DFT results

Formula & Space group & System & Method & Remark & Result \\
\hline
rhombohedral Hf5CN4 & R-3m, no. 166 & -3.6% (0001) biaxial strain, out-of-plane dimension fixed & PBEsol & - & DOS near EF (about ±0.2 eV) 0.267 states/eV per atom; energy difference ΔE with respect to the unstrained lattice 68.15 meV per atom; average in-plane stress (tensile positive) -27.75 GPa \\
Zr4CN2 & I4/mmm & - & PBEsol & - & DOS near EF (about ±0.2 eV) 0.507 states/eV per atom \\
trigonal VZrTiN3 & P3m1, no. 156 & - & PBE & - & DOS near EF (about ±0.2 eV) 0.494 states/eV per atom \\
trigonal Nb6CN2 & P-3m1, no. 164 & - & rSCAN & doubtful: the average over energy may be far from the value at the Fermi level itself, and can even change the other way & DOS near EF (about ±0.2 eV) 0.410 states/eV per atom \\
hexagonal WPCl & P-6m2, no. 187 & - & optB86b-vdW & - & DOS near EF (about ±0.2 eV) 0.640 states/eV per atom \\
FeCo2Ni & P4/mmm & - & revTPSS & - & DOS near EF (about ±0.2 eV) 0.811 states/eV per atom; Fermi velocity averaged over the Fermi surface 3.434 10⁵ m/s; spin polarisation near the Fermi level -62.61 %; maximum local spin moment 2.649 μ_B \\
Mg2MoAs2F & P-6m2 & - & r2SCAN & - & DOS near EF (about ±0.2 eV) 0.283 states/eV per atom \\
WNbS3Se & - & two-dimensional structure, uniaxial strain εyy = -0.75%, y in-plane and ⊥ shortest lattice vector & GFN1-xTB (tight binding) & - & DOS near EF (about ±0.2 eV) 0.738 states/eV per atom; energy difference ΔE with respect to the unstrained lattice 0.334 meV per atom; uniaxial stress as force per unit width (positive for tension) -0.543 N/m \\
GaAl2N2As & P3m1 & - & r2SCAN & doubtful & DOS near EF (about ±0.2 eV) 0.134 states/eV per atom \\
tetragonal Na2SnGeCl6 & P4/mmm, no. 123 & pressurized to 8 GPa & r2SCAN & - & DOS near EF (about ±0.2 eV) 0.066 states/eV per atom \\
tetragonal strontium iron niobate & P4/mmm, no. 123 & - & LAK & - & DOS near EF (about ±0.2 eV) 0.100 states/eV per atom; spin polarisation near the Fermi level -37.63 %; maximum local spin moment 4.126 μ_B \\
hexagonal RuGe & P6_3/mmc, no. 194 & starting from the NiAs-type structure & PBEsol & - & DOS near EF (about ±0.2 eV) 0.584 states/eV per atom; energy per atom referenced to the P213 structure 181.5 meV per atom \\
rhombohedral zirconium monochloride & R-3m, no. 166 & - & PBE+D3(BJ) & doubtful & DOS near EF (about ±0.2 eV) 0.240 states/eV per atom \\
orthorhombic Pt3Cd3Ga2 & Pmm2, no. 25 & - & PBEsol & doubtful & DOS near EF (about ±0.2 eV) 0.327 states/eV per atom \\
cubic LiCd & Fd-3m, no. 227 & same cell size and shape as LiAl & PBEsol & - & DOS near EF (about ±0.2 eV) 0.294 states/eV per atom; Fermi velocity averaged over the Fermi surface 11.04 10⁵ m/s; G_Hill 21.90 GPa; Hill Young's modulus EH 59.95 GPa; C11 84.87 GPa; C12 71.60 GPa \\
cubic MoAl2 & Fm-3m, no. 225 & - & PBE & - & DOS near EF (about ±0.2 eV) 0.941 states/eV per atom; Fermi velocity averaged over the Fermi surface 3.945 10⁵ m/s; spin polarisation near the Fermi level -18.24 %; maximum local spin moment 0.904 μ_B \\
TaW3N4 & P-3m1 & - & RPBE & - & DOS near EF (about ±0.2 eV) 0.298 states/eV per atom \\
PtNi3 & Cmmm & +4.5% shear strain between [010] and [100] & SCAN & - & DOS near EF (about ±0.2 eV) 0.468 states/eV per atom; Fermi velocity averaged over the Fermi surface 4.957 10⁵ m/s; spin polarisation near the Fermi level -19.43 %; maximum local spin moment 1.027 μ_B \\
cubic Laves phase MgZn2 & - & starting from the Fd-3m phase & PBEsol & - & DOS near EF (about ±0.2 eV) 0.227 states/eV per atom \\
orthorhombic FeCo2Pt & Pmm2, no. 25 & +2.4% strain along [010], no Poisson relaxation & AM05 & - & DOS near EF (about ±0.2 eV) 0.941 states/eV per atom; spin polarisation near the Fermi level -60.02 %; maximum local spin moment 2.767 μ_B \\
FeB-type YNi & Pnma & +1.12% shear strain between [010] and [001] & PBEsol & - & DOS near EF (about ±0.2 eV) 0.759 states/eV per atom \\
WTi3Si3Ge & Pm & -1.2% biaxial strain in the (001) plane & r2SCAN+rVV10 & - & DOS near EF (about ±0.2 eV) 0.426 states/eV per atom \\
purple plague (AuAl2) & Fm-3m & on the lattice of AuGa2 & PBE & - & DOS near EF (about ±0.2 eV) 0.308 states/eV per atom; Fermi velocity averaged over the Fermi surface 10.95 10⁵ m/s; G_Hill 36.36 GPa; Hill Young's modulus EH 93.31 GPa; C11 105.1 GPa; C12 55.07 GPa \\
cubic TiW & Pm-3m, no. 221 & -2.4% axial strain in the [111] direction & PBEsol & - & DOS near EF (about ±0.2 eV) 1.601 states/eV per atom; Fermi velocity averaged over the Fermi surface 4.596 10⁵ m/s; energy difference ΔE with respect to the unstrained lattice 4.152 meV per atom; uniaxial stress (tension positive) -3.222 GPa \\
orthorhombic CSi7 & Amm2, no. 38 & biaxial ε∥ = +2.4%, (100) plane & LAK & - & DOS near EF (about ±0.2 eV) 0.033 states/eV per atom \\
TaW4CN4 & P-6m2 & +3% biaxial strain in the (0001) plane & LDA (VWN) & doubtful: the k-mesh, or the interpolation on it, may be too coarse & DOS near EF (about ±0.2 eV) 0.418 states/eV per atom \\
trigonal Pb3GeSn2 & P3m1, no. 156 & - & PBEsol & - & DOS near EF (about ±0.2 eV) 0.209 states/eV per atom \\
orthorhombic TiWSi4 & Amm2, no. 38 & - & r2SCAN & - & DOS near EF (about ±0.2 eV) 0.490 states/eV per atom \\
hexagonal chromium phosphide & P6_3/mmc, no. 194 & - & LDA & - & DOS near EF (about ±0.2 eV) 0.598 states/eV per atom; Fermi velocity averaged over the Fermi surface 3.596 10⁵ m/s \\
tetragonal In2BiF & P4/nmm, no. 129 & biaxial ε∥ = -2.4%, (001) plane & PBE+D3(BJ) & - & DOS near EF (about ±0.2 eV) 0.256 states/eV per atom; energy difference ΔE with respect to the unstrained lattice 7.335 meV per atom; average in-plane stress (tensile positive) -1.764 GPa \\
tetragonal SrEuCuO4 & I4mm, no. 107 & - & PW91+U & - & DOS near EF (about ±0.2 eV) 0.275 states/eV per atom; spin polarisation near the Fermi level 16.46 %; maximum local spin moment 5.924 μ_B \\
CrPCl & P-6m2 & - & rev-vdW-DF2 & - & DOS near EF (about ±0.2 eV) 0.732 states/eV per atom; spin polarisation near the Fermi level 73.20 %; maximum local spin moment 3.666 μ_B \\